Computed values

La2YSb3 [P-3m1], 121Sb Mössbauer spectrum | r2SCAN+rVV10 | mean IS (vs. InSb): 1.17 mm/s
NaAlF5 [C2/c, no. 15] | DFT-HSE06 | largest sphere-integrated F moment magnitude: 0.27 μB
SrSc2Se4 [P2/m, no. 10] | r2SCAN+rVV10 | E_above_hull: 44 meV/atom | atomisation energy per atom: 5.10 eV per atom | D_calc: 4.37 g/cc
SrHf4(AsO4)6 [R-3, no. 148] | DFT-r2SCAN | effective mass of holes in the a–b plane: 35 m_e | hole effective mass along the c axis: 21 m_e
Y3Pt5Si [Imma] | DFT-r2SCAN | Re ε_r at 633 nm wavelength: -1.5 | imaginary part of the relative permittivity at 633 nm: 16
dihydroxyaluminum sodium carbonate [Imma, no. 74] | DFT-r2SCAN | mean Bader charge on sodium atoms: 0.90 e | mean Bader charge on aluminum atoms: 2.60 e | mean Bader charge on hydrogen atoms: 0.65 e | mean Bader charge on carbon atoms: 2.36 e | mean Bader charge on oxygen atoms: -1.43 e
La2MgMnSe5 [Cmc21, no. 36] | r2SCAN shifted to the HSE06 gap | refractive index in the long-wavelength limit: 2.71 | clamped-ion dielectric permittivity ε(∞): 7.36 | refractive index at 589 nm: 3.01 | long-wavelength refractive-index anisotropy: 0.020 | birefringence value (Δn) at λ = 589 nm: 0.014 | direct absorption onset at α = 1 μm⁻¹: 2.19 eV
perovskite samarium manganite | r2SCAN+U shifted to the HSE06 gap | refractive index along the a axis at 589 nm: 2.45 | refractive index along the b axis at 589 nm: 2.34 | refractive index at 589 nm for light polarized along c: 2.55
NaDySiO4 [Pnma, no. 62] | DFT-HSE06 (remark: 4f levels left out) | calculated smallest valence-to-conduction band separation at the same k-point: 6.19 eV
LaMnIrGe2 [I-4m2, no. 119] | DFT-r2SCAN | ρλ product along the least favorable axis: 35.4 ×10⁻¹⁶ Ω m²
Hf3Se4 [P63/m] | DFT-r2SCAN | Hf 5d partial density of states at the Fermi level per eV per Hf atom: 0.38 | Se 4p partial density of states at the Fermi level per eV per Se atom: 0.042
barium orthothiophosphate [P21/c, no. 14] | DFT-HSE06 | calculated smallest valence-to-conduction band separation at the same k-point: 3.22 eV | calculated band gap with SOC: 3.22 eV